{"compound": "MgSr2BaGe2O8", "space_group": "P-3m1", "system": "O-site N (2-fold site), 1 out of 16", "method": "r²SCANh", "computed widest gap near the Fermi level [eV]": 3.272, "computed gap between filled and empty levels [eV]": 0.000, "net spin moment of the cell [μB]": 1, "largest spin moment on one atom [μB]": 0.636}
{"compound": "W2NbC2N", "space_group": "P3m1", "system": "N-site P, 1 out of 4", "method": "LDA", "lattice constant a [Å]": 2.938, "lattice constant c [Å]": 8.613, "mean distance from the doped site to its 6 nearest neighbours [Å]": 2.320, "change in volume per atom [%]": 3.795}
{"compound": "NiPtGeSi", "system": "film with its surfaces parallel to the (110) planes, film thickness ca. 7 Å, Miller indices {110} in the underlying tetragonal lattice, Hf substitution at the outermost Ge positions", "method": "PBE", "work function [eV]": 3.47}
{"compound": "MoW2TaSe8", "space_group": "P3m1", "system": "W-site Bi (site 2 of 2), 25% Bi substitution", "method": "LDA", "density of states within about 0.4 eV of the Fermi level [states/eV per atom]": 0.285}
{"compound": "CuLi2P", "space_group": "P63/mmc", "system": "Li-site Cd, 1 out of 16", "method": "r2SCAN", "lattice constant a [Å]": 4.016, "lattice constant c [Å]": 7.779, "mean distance from the doped site to its 11 nearest neighbours [Å]": 2.736, "change in volume per atom [%]": 1.649}
{"compound": "rhombohedral LaAlO3", "space_group": "R-3c", "system": "(11-20) surface, 5.4 Å film", "method": "PBE+D3", "electron affinity [eV]": 2.04}
{"compound": "NaLiGeTeO6", "space_group": "R3", "method": "MACE-MPA-0 (machine-learned potential)", "volume [Å³ per atom]": 12.5}
{"compound": "Al5As4Sb", "space_group": "R3m", "method": "revPBE+D3(BJ)", "hole mass (harmonic mean over directions) [m_e]": 0.287}
{"compound": "In6Ag4Rb", "space_group": "P-6m2", "system": "Ag-site Hg (9-fold site), 8.33% Hg substitution", "method": "PBEsol", "density of states within about 0.4 eV of the Fermi level [states/eV per atom]": 0.345}
{"compound": "Ti3Ta3Al2C4", "space_group": "P-3m1", "system": "neutral C vacancy (site 1 of 2), 48-atom cell, from the pure elements", "method": "MACE-MPA-0 (machine-learned potential)", "defect formation energy [eV]": 2.28}
{"compound": "(11-20)-oriented GaIn3N3As surface", "space_group": "P3m1", "system": "3.6 Å thick", "method": "HSE06", "computed smallest direct gap [eV]": 2.291}
{"compound": "C54 TiSi2", "space_group": "Fddd", "system": "(001) surface, 12.8 Å film", "method": "PBE", "density of states within about 0.2 eV of the Fermi level [states/eV per atom]": 0.579}
{"compound": "WS2 (tungsten disulfide)", "space_group": "P63/mmc", "system": "S-site Bi, 1 out of 16", "experiment": "undoped WS2 (P63/mmc): band gap = 1.32 eV (indirect, bulk)", "method": "PBE0", "computed widest gap near the Fermi level [eV]": 1.080, "computed gap between filled and empty levels [eV]": 0.000}
{"compound": "TiZrSi2", "space_group": "Pmn21", "system": "Zr-site Hf, 25% Hf substitution", "method": "PBE", "lattice constant a [Å]": 3.726, "lattice constant b [Å]": 6.754, "lattice constant c [Å]": 5.174, "mean distance from the doped site to its 7 nearest neighbours [Å]": 2.767, "change in volume per atom [%]": -0.487}
{"compound": "Ba2Se3S", "space_group": "Pc", "method": "WC", "energy of formation [eV per atom]": -1.53}
{"compound": "Ni8GeSi3", "space_group": "Pm", "method": "PBE", "volume [Å³ per atom]": 11.3}
{"compound": "TaTiSi4", "space_group": "Amm2", "system": "neutral Si vacancy (site 2 of 4), 30-atom supercell, referenced to the pure elements", "method": "rev-vdW-DF2", "remark": "doubtful: it includes the strain energy of another functional's geometry", "defect formation energy [eV]": -0.43}
{"compound": "Mo2STe3", "space_group": "P3m1", "system": "Te-site Sb (site 2 of 3), 1 out of 12", "method": "rev-vdW-DF2", "lattice constant a [Å]": 3.425, "lattice constant c [Å]": 13.60, "mean distance from the doped site to its 3 nearest neighbours [Å]": 2.784, "change in volume per atom [%]": -0.846}
{"compound": "(11-20)-oriented WTaC surface", "space_group": "P3m1", "system": "7.7 Å thick", "method": "PBEsol", "work function [eV]": 4.02}
{"compound": "Pb2Si4C5Ge", "space_group": "Cm", "method": "r2SCAN", "remark": "doubtful: a reported test of magnetic order or of stability may not show what is said of it", "volume [Å³ per atom]": 17.6}
{"compound": "ZrSiO4", "space_group": "I41/amd", "system": "(110) surface, 4.7 Å film", "method": "PBE", "computed smallest direct gap [eV]": 3.992}
{"compound": "rock-salt YP", "space_group": "Fm-3m", "method": "LDA", "shear modulus (Hill average) [GPa]": 65.99, "Young's modulus (Hill average) [GPa]": 161.1, "elastic constant C11 [GPa]": 237.3, "elastic constant C12 [GPa]": 25.59, "elastic constant C44 [GPa]": 47.63, "Poisson's ratio (Hill average)": 0.221}
{"compound": "Cd3ZnTe4", "space_group": "P-43m", "system": "neutral Te vacancy, 32-atom cell", "method": "r2SCAN", "mean outward shift of the defect site's first shell of neighbours [Å]": -0.370, "largest shift of a host atom [Å]": 0.779}
{"compound": "GeSiO4", "space_group": "P2/c", "system": "(001) surface, 7.0 Å film", "method": "r2SCAN", "mean distance to the nearest neighbour [Å]": 1.699, "distance between the film's outermost nuclei [Å]": 6.484, "shortest distance between two atoms [Å]": 1.628}